Task: estimate the LAK result for ScAgSiSn in Pmmm.
Answer: volume 20 Å3/atom

Task: estimate the CHGNet 0.3.0 (machine-learned potential) result for ScGaO3 in P63/mmc.
Answer: volume 11 Å3/atom